HfSnO4 (Cmmm), +2% biaxial strain in the (001) plane | r²SCAN | average high-frequency dielectric constant 4.271
rhombohedral SnCdSe$_{2}$ (R-3m, No. 166) | r²SCAN | volume 25.2 A^3/atom
Mo$_{2}$GaC MAX phase | GGA-PBEsol | average DOS within approximately ±0.2 eV of the Fermi level 0.552 states/eV per atom
trigonal InAl$_{2}$As$_{3}$ (P3m1, No. 156) | GFN1-xTB (tight binding) | volume 23.1 A^3/atom
rhombohedral ZrNbCN (R3m, No. 160), uniaxial strain ∥ [11-20]: +3%, transverse dimensions constant | GGA-PBEsol | average DOS within approximately ±0.2 eV of the Fermi level 0.344 states/eV per atom | mean carrier speed at the Fermi energy 6.490 10⁵ m/s | strain energy 15.37 meV atom⁻¹ | uniaxial stress (tension positive) 14.12 GPa
trigonal MoCrC$_{2}$ (P-3m1, No. 164) | GGA-PBEsol | a-axis lattice constant 2.805 Å | lattice parameter c 5.430 Å | ρ$_{calc}$ 7.716 g cm⁻³ | mean NN distance 2.083 Å
orthorhombic Sn$_{2}$SiGeO$_{8}$ (Pmmm, No. 47), +1% strain applied along the [100] axis | r2SCAN+D3(BJ) | calculated direct band gap 1.750 eV
TiSn$_{2}$S$_{3}$Se$_{3}$, sheet | SCAN (remark: doubtful) | E$_{vac}$ − E$_{VBM}$ 6.41 eV